{"formula": "Rh(acac)3/Al(CH3)3 thermal ALD process for Rh on Rh(111)", "case": "doses: 10 Pa for 2 s then 100 Pa for 10 s, with 5 s purges, acac: acetylacetonate", "xc": "a mean-field microkinetic model on RPBE//rev-vdW-DF2 (worse than guessing on published processes)", "remark": "this model missed its lab check; the model has no sink for the precursor's carbon, so any that stays limits growth; saturation is unsure, as dense layers rebuild the surface; no growth of Rh, with solid RhAl favoured; that may be false, as this functional puts deposition too far uphill; the co-reactant alone keeps depositing its own metal", "net areal density of Rh atoms added per cycle at 400 °C [atoms/nm²]": 0.00}